Computed values

crystal & system & functional & remark & energy change on moving the solute from a substitutional site in bulk Ta to the most stable segregation site [eV] \\
\hline
Cu-doped Σ5 (310)[001] symmetric tilt grain boundary of bcc Ta & areal solute density 1/1.04 nm⁻² & RPBE & the same calculation in r2SCAN missed its lab check & -0.73 \\